{"formula": "tetragonal SbSrY", "sg": "I4/mmm", "xc": "PET-MAD-S 1.6 (machine-learned potential)", "shear modulus (Hill average) [GPa]": 25.64, "Young's modulus (Hill average) [GPa]": 63.44, "elastic constant C11 [GPa]": 66.37, "elastic constant C12 [GPa]": 23.96, "elastic constant C13 [GPa]": 23.99, "elastic constant C33 [GPa]": 88.13}
{"formula": "tetragonal ordered Mg0.4Zn0.6Se", "sg": "I-4m2", "xc": "HSE06", "lattice constant a [Å]": 4.095, "lattice constant c [Å]": 29.12, "density [g/cm³]": 4.349, "mean distance to the nearest neighbour [Å]": 2.497, "shortest distance between two atoms [Å]": 2.480}
{"formula": "Mg2Al2Se3Te2", "sg": "P-3m1", "xc": "PBEsol+D3(BJ)", "remark": "without LO-TO splitting", "top optical phonon [cm-1]": 470}
{"formula": "tetragonal ordered Y4Ge2.5Sn0.5", "sg": "I-4", "case": "antimony substituting for germanium (Sb_Ge) (site 1 of 2), substitution level 1/10", "xc": "vdW-DF2", "density of states within about 0.4 eV of the Fermi level [states/eV per atom]": 0.614}
{"formula": "trigonal Au2Ni7", "sg": "P-31m", "case": "neutral nickel-on-gold antisite (Ni_Au), 27-atom supercell, Au-rich conditions", "xc": "r2SCAN+rVV10", "remark": "doubtful: it includes the strain energy of another functional's geometry", "defect formation energy [eV]": -0.58}
{"formula": "monoclinic ordered Ba0.5Sr0.25Ca0.25Te", "sg": "P2/m", "case": "arsenic substituting for tellurium (As_Te) (next to 3 Ba, 2 Ca and 1 Sr), As doping level: 6.25%", "xc": "MN15", "calculated widest gap near the Fermi level [eV]": 1.348, "calculated gap between filled and empty levels [eV]": 0.000, "net spin moment of the cell [μB]": 1, "largest spin moment on one atom [μB]": 0.391}
{"formula": "scheelite strontium tungstate", "xc": "PBE0", "calculated band gap [eV]": 6.79}
{"formula": "zinc telluride (ZnTe)", "case": "beryllium substituting for zinc (Be_Zn), substitution level 1/16", "xc": "BEEF-vdW", "substitution energy [eV]": 0.42}